We ran PBEsol ΔSCF on r2SCAN+rVV10 geometries on a surface Zn atom (bonded to 2 O, and to 2 F of the adsorbate; 0.1 Å below the adsorbate-free surface's top heavy atom) beside reacted MoF6 (split into F5MoO (with O from the slab, on Zn) and F (on Zn)) on bare wurtzite ZnO(10-10) (coverage 0.75 per nm²) (remark: its lab check passed, but had no case like this; other products may be lower) and found that its ΔE_B(Zn 2p3/2) relative to the substrate line is 0.87 eV.